Computed values

third transition state in the aqueous cleavage of the Si-O bond of SiF3-OB(OH)2 (a cluster model of borosilicate glass) by HF, 3 further explicit waters, etchant at 1 mol/L, associative path; at this point: H transfer | ωB97M-V/SMD//B3LYP-D4 | Si-O Wiberg bond order (bond to the leaving group): 0.45 | intrinsic atomic orbital charge on the central Si: 2.00 e | intrinsic atomic orbital charge on the leaving O: -0.76 e
transition state 1 of the SiF3-OSi(OH)F2 + HF2⁻ reaction in water (Si–O scission, cluster model of SiO2), 3 further explicit waters, etchant at 1 mol/L, associative path; at this point: Si-F forms and 2 H transfers | ωB97M-V/SMD//B3LYP-D4 | Si-O Wiberg bond order (bond to the leaving group): 0.76 | intrinsic atomic orbital charge on the central Si: 2.12 e | intrinsic atomic orbital charge on the leaving O: -1.02 e | Si-F Wiberg bond order (forming bond): 0.12
intermediate in the aqueous cleavage of the Si-O bond of Si(CH3)2(CH2OC(O)(C(CH3)(=CH2)))-OCH3 by OH⁻, 3 further explicit waters, etchant at 1 mol/L, associative path; at this point: adduct | ωB97M-V/SMD//B3LYP-D4 | Si-O Wiberg bond order (bond to the leaving group): 0.49 | intrinsic atomic orbital charge on the central Si: 1.50 e | intrinsic atomic orbital charge on the leaving O: -0.74 e
the third transition state in the aqueous cleavage of the Si-O bond of Si(OSiH3)2F-OSiH3 (a cluster model of SiO2) by NH3, 3 further explicit waters, etchant at 1 mol/L, associative path; at this point: 3 H transfers | ωB97M-V/SMD//B3LYP-D4 | Si-O Wiberg bond order (bond to the leaving group): 0.55 | intrinsic atomic orbital charge on the central Si: 1.82 e | intrinsic atomic orbital charge on the leaving O: -1.02 e
fourth transition state in the aqueous cleavage of the Si-O bond of SiF3-OGe(OH)3 (a cluster model of SiGe's oxide) by acid hydrolysis with H3O⁺, 3 further explicit waters, etchant at 1 mol/L, associative path; at this point: Si-O breaks | ωB97M-V/SMD//B3LYP-D4 | Si-O Wiberg bond order (bond to the leaving group): 0.24 | intrinsic atomic orbital charge on the central Si: 2.06 e | intrinsic atomic orbital charge on the leaving O: -0.81 e
the second intermediate in the aqueous cleavage of the Si-O bond of SiF2-O in the ring SiF2O(SiH2O)3 (a cluster model of SiO2) by water, 3 further explicit waters, in pure water, associative path; at this point: adduct | ωB97M-V/SMD//B3LYP-D4 | Si-O Wiberg bond order (bond to the leaving group): 0.68 | intrinsic atomic orbital charge on the central Si: 1.95 e | intrinsic atomic orbital charge on the leaving O: -1.02 e
the first intermediate in the aqueous cleavage of the Si-O bond of SiF3-OAs(OH)2 (a cluster model of arsenic-doped oxide) by water, 3 further explicit waters, in pure water, associative path; at this point: adduct | ωB97M-V/SMD//B3LYP-D4 | Si-O Wiberg bond order (bond to the leaving group): 0.73 | intrinsic atomic orbital charge on the central Si: 2.02 e | intrinsic atomic orbital charge on the leaving O: -0.97 e
third transition state in the aqueous cleavage of the Si-O bond of Si(OSiH3)2(OH)-OSiH3 (a cluster model of SiO2) by HF with acetic acid, 3 further explicit waters, etchant at 1 mol/L, its parts already together, associative path; at this point: Si-O breaks | ωB97M-V/SMD//B3LYP-D4 | Si-O Wiberg bond order (bond to the leaving group): 0.24 | intrinsic atomic orbital charge on the central Si: 1.94 e | intrinsic atomic orbital charge on the leaving O: -0.86 e
the second intermediate in the aqueous cleavage of the Si-O bond of SiF3-OSiH3 (a cluster model of SiO2) by H2F3⁻, 3 further explicit waters, etchant at 1 mol/L, associative path; at this point: adduct | ωB97M-V/SMD//B3LYP-D4 | Si-O Wiberg bond order (bond to the leaving group): 0.48 | intrinsic atomic orbital charge on the central Si: 1.98 e | intrinsic atomic orbital charge on the leaving O: -0.96 e
the first transition state in the aqueous cleavage of the Si-O bond of Si(OH)3-OH by HF with acetic acid, 3 further explicit waters, etchant at 1 mol/L, its parts already together, associative path; at this point: Si-F forms | ωB97M-V/SMD//B3LYP-D4 | Si-O Wiberg bond order (bond to the leaving group): 0.73 | intrinsic atomic orbital charge on the central Si: 1.92 e | intrinsic atomic orbital charge on the leaving O: -0.92 e | Si-F Wiberg bond order (forming bond): 0.21
third intermediate in the aqueous cleavage of the Si-O bond of Si(OH)3-OAs(OH)2 (a cluster model of arsenic-doped oxide) by HF with H3O⁺, 3 further explicit waters, etchant at 1 mol/L, its parts already together, associative path; at this point: adduct | ωB97M-V/SMD//B3LYP-D4 | Si-O Wiberg bond order (bond to the leaving group): 0.42 | intrinsic atomic orbital charge on the central Si: 1.92 e | intrinsic atomic orbital charge on the leaving O: -0.79 e | Si-F Wiberg bond order (new bond): 0.52
the second intermediate in the aqueous cleavage of the Si-O bond of Si(OSiH3)2(OH)-OSiH3 (a cluster model of SiO2) by HF with acetic acid, 3 further explicit waters, etchant at 1 mol/L, its parts already together, associative path; at this point: adduct | ωB97M-V/SMD//B3LYP-D4 | Si-O Wiberg bond order (bond to the leaving group): 0.41 | intrinsic atomic orbital charge on the central Si: 1.92 e | intrinsic atomic orbital charge on the leaving O: -0.85 e | Si-F Wiberg bond order (new bond): 0.51
the third transition state in the aqueous cleavage of the Si-O bond of Si(OSiH3)F2-OSiH3 (a cluster model of SiO2) by H2SO4, 3 further explicit waters, etchant at 1 mol/L, its parts already together, associative path; at this point: Si-O breaks and H transfer | ωB97M-V/SMD//B3LYP-D4 | Si-O Wiberg bond order (bond to the leaving group): 0.30 | intrinsic atomic orbital charge on the central Si: 1.99 e | intrinsic atomic orbital charge on the leaving O: -0.84 e
transition state in the aqueous cleavage of the Si-O bond of Si(CH3)3-OSiH3 (a cluster model of a low-k organosilicate) by HCl, 3 further explicit waters, etchant at 1 mol/L, its parts already together, direct path with no adduct; at this point: Si-Cl forms, Si-O breaks and 2 H transfers | ωB97M-V/SMD//B3LYP-D4 | Si-O Wiberg bond order (bond to the leaving group): 0.34 | intrinsic atomic orbital charge on the central Si: 1.42 e | intrinsic atomic orbital charge on the leaving O: -0.85 e | Si-Cl Wiberg bond order (forming bond): 0.36
the second intermediate in the aqueous cleavage of the Si-O bond of SiF2-O in the ring SiF2O(SiH2O)2 (a cluster model of strained SiO2) by HF2⁻, 3 further explicit waters, etchant at 1 mol/L, associative path; at this point: adduct | ωB97M-V/SMD//B3LYP-D4 | Si-O Wiberg bond order (bond to the leaving group): 0.52 | intrinsic atomic orbital charge on the central Si: 1.93 e | intrinsic atomic orbital charge on the leaving O: -1.01 e
the first transition state in the aqueous cleavage of the Si-O bond of Si(OSiH3)3-OH (a cluster model of SiO2) by acid hydrolysis with H3O⁺, 3 further explicit waters, etchant at 1 mol/L, associative path; at this point: Si-O forms | ωB97M-V/SMD//B3LYP-D4 | Si-O Wiberg bond order (bond to the leaving group): 0.51 | intrinsic atomic orbital charge on the central Si: 1.92 e | intrinsic atomic orbital charge on the leaving O: -0.72 e | Si-O Wiberg bond order (forming bond): 0.20
second transition state in the aqueous cleavage of the Si-O bond of Si(OSiH3)(OH)2-OSiH3 (a cluster model of SiO2) by water (helped by NH4⁺), 3 further explicit waters, etchant at 1 mol/L, associative path; at this point: H transfer | ωB97M-V/SMD//B3LYP-D4 | Si-O Wiberg bond order (bond to the leaving group): 0.55 | intrinsic atomic orbital charge on the central Si: 1.86 e | intrinsic atomic orbital charge on the leaving O: -1.01 e
third transition state in the aqueous cleavage of the Si-O bond of SiF2-O in the ring SiF2O(SiH2O)2 (a cluster model of strained SiO2) by HF2⁻, 3 further explicit waters, etchant at 1 mol/L, associative path; at this point: 2 H transfers | ωB97M-V/SMD//B3LYP-D4 | Si-O Wiberg bond order (bond to the leaving group): 0.41 | intrinsic atomic orbital charge on the central Si: 1.94 e | intrinsic atomic orbital charge on the leaving O: -0.91 e
the second transition state in the aqueous cleavage of the Si-O bond of Si(OSiH3)(OH)2-OSiH3 (a cluster model of SiO2) by NH2O⁻, 3 further explicit waters, etchant at 1 mol/L, associative path; at this point: Si-O breaks | ωB97M-V/SMD//B3LYP-D4 | Si-O Wiberg bond order (bond to the leaving group): 0.19 | intrinsic atomic orbital charge on the central Si: 1.89 e | intrinsic atomic orbital charge on the leaving O: -1.06 e
second saddle point on the path by which F⁻ cleaves the Si–O bond of the SiO2 model compound Si(OH)3-OSiH3 in water, 2 further explicit waters, etchant at 1 mol/L, associative path; at this point: Si-O breaks | ωB97M-V/SMD//B3LYP-D4 | Si-O Wiberg bond order (bond to the leaving group): 0.20 | intrinsic atomic orbital charge on the central Si: 1.94 e | intrinsic atomic orbital charge on the leaving O: -1.04 e
fifth transition state in the aqueous cleavage of the Si-O bond of SiF3-OB(OH)3⁻ (a cluster model of borosilicate glass) by HF, 3 further explicit waters, etchant at 1 mol/L, associative path; at this point: Si-O breaks | ωB97M-V/SMD//B3LYP-D4 | Si-O Wiberg bond order (bond to the leaving group): 0.07 | intrinsic atomic orbital charge on the central Si: 2.03 e | intrinsic atomic orbital charge on the leaving O: -0.76 e
the intermediate in the aqueous cleavage of the Si-O bond of SiH3-OSiH3 (a cluster model of hydrogen silsesquioxane) by OH⁻, 3 further explicit waters, etchant at 1 mol/L, associative path; at this point: adduct | ωB97M-V/SMD//B3LYP-D4 | Si-O Wiberg bond order (bond to the leaving group): 0.44 | intrinsic atomic orbital charge on the central Si: 1.00 e | intrinsic atomic orbital charge on the leaving O: -1.03 e
fourth transition state in the aqueous cleavage of the Si-O bond of SiF3-OSi(OH)3 (a cluster model of SiO2) by water (helped by H2PO4⁻), 3 further explicit waters, etchant at 1 mol/L, associative path; at this point: Si-O breaks | ωB97M-V/SMD//B3LYP-D4 | Si-O Wiberg bond order (bond to the leaving group): 0.25 | intrinsic atomic orbital charge on the central Si: 2.05 e | intrinsic atomic orbital charge on the leaving O: -0.87 e
the second transition state in the aqueous cleavage of the Si-O bond of Si(OH)3-OPO(OH)2 (a cluster model of phosphosilicate glass) by water, 3 further explicit waters, in pure water, associative path; at this point: H transfer | ωB97M-V/SMD//B3LYP-D4 | Si-O Wiberg bond order (bond to the leaving group): 0.48 | intrinsic atomic orbital charge on the central Si: 1.89 e | intrinsic atomic orbital charge on the leaving O: -0.99 e
third transition state in the aqueous cleavage of the Si-O bond of Si(OSiH3)(OH)2-OSiH3 (a cluster model of SiO2) by HF with H3O⁺, 3 further explicit waters, etchant at 1 mol/L, its parts already together, associative path; at this point: H transfer | ωB97M-V/SMD//B3LYP-D4 | Si-O Wiberg bond order (bond to the leaving group): 0.46 | intrinsic atomic orbital charge on the central Si: 1.92 e | intrinsic atomic orbital charge on the leaving O: -0.93 e
transition state 1 of the Si(OH)3-OSi(OH)3 + H2F3⁻ reaction in water (Si–O scission, cluster model of SiO2), 3 further explicit waters, etchant at 1 mol/L, associative path; at this point: Si-F forms | ωB97M-V/SMD//B3LYP-D4 | Si-O Wiberg bond order (bond to the leaving group): 0.64 | intrinsic atomic orbital charge on the central Si: 1.92 e | intrinsic atomic orbital charge on the leaving O: -1.03 e | Si-F Wiberg bond order (forming bond): 0.23
the first transition state in the aqueous cleavage of the Si-O bond of Si(OH)3-OH by H3PO4 with H3O⁺, 3 further explicit waters, etchant at 1 mol/L, its parts already together, associative path; at this point: Si-O forms | ωB97M-V/SMD//B3LYP-D4 | Si-O Wiberg bond order (bond to the leaving group): 0.54 | intrinsic atomic orbital charge on the central Si: 1.93 e | intrinsic atomic orbital charge on the leaving O: -0.73 e | Si-O Wiberg bond order (forming bond): 0.21
the second transition state in the aqueous cleavage of the Si-O bond of Si(OH)2F-OSiH3 (a cluster model of SiO2) by water, 3 further explicit waters, in pure water, associative path; at this point: H transfer | ωB97M-V/SMD//B3LYP-D4 | Si-O Wiberg bond order (bond to the leaving group): 0.64 | intrinsic atomic orbital charge on the central Si: 1.92 e | intrinsic atomic orbital charge on the leaving O: -1.01 e
the second transition state in the aqueous cleavage of the Si-O bond of Si(OH)2F-OSiH3 (a cluster model of SiO2) by acid hydrolysis with H3O⁺, 1 further explicit water, etchant at 1 mol/L, associative path; at this point: Si-O breaks and H transfer | ωB97M-V/SMD//B3LYP-D4 (remark: a structure keeps a stray imaginary mode) | Si-O Wiberg bond order (bond to the leaving group): 0.24 | intrinsic atomic orbital charge on the central Si: 1.98 e | intrinsic atomic orbital charge on the leaving O: -0.83 e
the fourth transition state in the aqueous cleavage of the Si-O bond of SiF3-OGe(OH)3 (a cluster model of SiGe's oxide) by H3PO4, 3 further explicit waters, etchant at 1 mol/L, associative path; at this point: H transfer | ωB97M-V/SMD//B3LYP-D4 | Si-O Wiberg bond order (bond to the leaving group): 0.36 | intrinsic atomic orbital charge on the central Si: 1.96 e | intrinsic atomic orbital charge on the leaving O: -0.77 e
first transition state in the aqueous cleavage of the Si-O bond of Si(OH)F2-OH by F⁻, 3 further explicit waters, etchant at 1 mol/L, associative path; at this point: Si-F forms | ωB97M-V/SMD//B3LYP-D4 | Si-O Wiberg bond order (bond to the leaving group): 0.79 | intrinsic atomic orbital charge on the central Si: 2.01 e | intrinsic atomic orbital charge on the leaving O: -0.93 e | Si-F Wiberg bond order (forming bond): 0.18
third transition state in the aqueous cleavage of the Si-O bond of Si(OH)3-OB(OH)3⁻ (a cluster model of borosilicate glass) by H3PO4, 3 further explicit waters, etchant at 1 mol/L, associative path; at this point: Si-O breaks and H transfer | ωB97M-V/SMD//B3LYP-D4 | Si-O Wiberg bond order (bond to the leaving group): 0.29 | intrinsic atomic orbital charge on the central Si: 1.89 e | intrinsic atomic orbital charge on the leaving O: -0.76 e